Computed values

crystal, symmetry, theory, result
cubic TiPbO₃, "Pm-3m, no. 221", r2SCAN meta-GGA, mean Bader basin volume (Pb) 18.5 Å³; mean Bader basin volume (Ti) 6.7 Å³; mean Bader basin volume (O) 11.9 Å³
InAu₈Cu₂, "C2/m, no. 12", r2SCAN meta-GGA, mean Bader basin volume (Cu) 11.2 Å³; mean Bader basin volume (Au) 18.5 Å³; mean Bader basin volume (In) 15.1 Å³
C₁₈H₂₀CoN₄O₆, "P-1, no. 2", r²SCAN+rVV10, mean Bader basin volume (N) 13.1 Å³; mean Bader basin volume (H) 5.2 Å³; mean Bader basin volume (Co) 9.2 Å³; mean Bader basin volume (C) 9.6 Å³; mean Bader basin volume (O) 15.6 Å³
IrHfAcO₆, "P312, no. 149", r2SCAN meta-GGA, mean Bader basin volume (Ac) 22.8 Å³; mean Bader basin volume (Hf) 10.0 Å³; mean Bader basin volume (Ir) 11.4 Å³; mean Bader basin volume (O) 14.8 Å³
jarosite-type NaV₃S₂O₁₄H₆, -, r²SCAN+U, mean Bader basin volume (Na) 9.8 Å³; mean Bader basin volume (V) 8.0 Å³; mean Bader basin volume (H) 1.8 Å³; mean Bader basin volume (S) 3.5 Å³; mean Bader basin volume (O) 14.8 Å³
BaPd2In2, P4/nmm, r2SCAN meta-GGA, mean Bader basin volume (Ba) 26.9 Å³; mean Bader basin volume (Pd) 25.4 Å³; mean Bader basin volume (In) 23.1 Å³
Pb3CdF8, Pm-3m, r2SCAN meta-GGA, mean Bader basin volume (Pb) 20.6 Å³; mean Bader basin volume (Cd) 14.5 Å³; mean Bader basin volume (F) 14.4 Å³
Zn₃Au₉La, "C2/m, no. 12", r2SCAN meta-GGA, mean Bader basin volume (La) 20.5 Å³; mean Bader basin volume (Au) 20.1 Å³; mean Bader basin volume (Zn) 11.5 Å³
ScPd5Si, P4/mmm, r2SCAN meta-GGA, mean Bader basin volume (Sc) 9.9 Å³; mean Bader basin volume (Pd) 17.7 Å³; mean Bader basin volume (Si) 10.0 Å³
HfBaTe₃, "Pnma, no. 62", r²SCAN+rVV10, mean Bader basin volume (Ba) 27.8 Å³; mean Bader basin volume (Hf) 15.2 Å³; mean Bader basin volume (Te) 41.1 Å³
NiO₂, "P6₃/mmc, no. 194", r²SCAN+U+rVV10, mean Bader basin volume (Ni) 6.7 Å³; mean Bader basin volume (O) 12.6 Å³
Ba3ScIn4, P4/mmm, r2SCAN meta-GGA, mean Bader basin volume (Ba) 30.1 Å³; mean Bader basin volume (Sc) 14.7 Å³; mean Bader basin volume (In) 40.5 Å³
RhPtNiO₆, "P-31c, no. 163", r²SCAN+U, mean Bader basin volume (Ni) 9.0 Å³; mean Bader basin volume (Pt) 11.6 Å³; mean Bader basin volume (Rh) 10.1 Å³; mean Bader basin volume (O) 10.7 Å³
Hg₂CdO₆Se, "P-1, no. 2", r2SCAN meta-GGA, mean Bader basin volume (Hg) 22.1 Å³; mean Bader basin volume (Cd) 14.4 Å³; mean Bader basin volume (Se) 8.4 Å³; mean Bader basin volume (O) 14.7 Å³
ZrNb(PO4)3, R3c, r2SCAN meta-GGA, mean Bader basin volume (Zr) 9.9 Å³; mean Bader basin volume (Nb) 8.9 Å³; mean Bader basin volume (P) 2.8 Å³; mean Bader basin volume (O) 16.8 Å³
AuAg₃Te₂, "Ibam, no. 72", r²SCAN+rVV10, mean Bader basin volume (Ag) 20.7 Å³; mean Bader basin volume (Au) 25.0 Å³; mean Bader basin volume (Te) 30.0 Å³
Ga₄Pd₃ScLa₂, "P-4m2, no. 115", r2SCAN meta-GGA, mean Bader basin volume (La) 22.6 Å³; mean Bader basin volume (Sc) 12.6 Å³; mean Bader basin volume (Pd) 23.7 Å³; mean Bader basin volume (Ga) 19.2 Å³
Sn₃Cd₃Th₂, "Pmmm, no. 47", r2SCAN meta-GGA, mean Bader basin volume (Th) 25.0 Å³; mean Bader basin volume (Cd) 24.0 Å³; mean Bader basin volume (Sn) 28.8 Å³
CoSrOSe, "P6₃mc, no. 186", r2SCAN meta-GGA, mean Bader basin volume (Sr) 18.1 Å³; mean Bader basin volume (Co) 13.8 Å³; mean Bader basin volume (O) 17.3 Å³; mean Bader basin volume (Se) 30.9 Å³
RbUGeO5, C2/c, r²SCAN+U, mean Bader basin volume (Rb) 24.4 Å³; mean Bader basin volume (U) 15.8 Å³; mean Bader basin volume (Ge) 8.4 Å³; mean Bader basin volume (O) 16.7 Å³
Rb₂CaSe₂O₆, "R-3m, no. 166", r2SCAN meta-GGA, mean Bader basin volume (Rb) 24.6 Å³; mean Bader basin volume (Ca) 11.9 Å³; mean Bader basin volume (Se) 15.7 Å³; mean Bader basin volume (O) 16.9 Å³
C15H13BrO3S, P21, r²SCAN+rVV10, mean Bader basin volume (C) 9.9 Å³; mean Bader basin volume (H) 6.3 Å³; mean Bader basin volume (O) 15.4 Å³; mean Bader basin volume (S) 24.2 Å³; mean Bader basin volume (Br) 35.8 Å³
InCu₂LaSi, "P4/nmm, no. 129", r2SCAN meta-GGA, mean Bader basin volume (La) 21.8 Å³; mean Bader basin volume (Cu) 16.2 Å³; mean Bader basin volume (In) 22.4 Å³; mean Bader basin volume (Si) 18.8 Å³
Ga₂Se₃O₉, "P6₃/m, no. 176", r2SCAN meta-GGA, mean Bader basin volume (Ga) 7.1 Å³; mean Bader basin volume (Se) 14.9 Å³; mean Bader basin volume (O) 14.4 Å³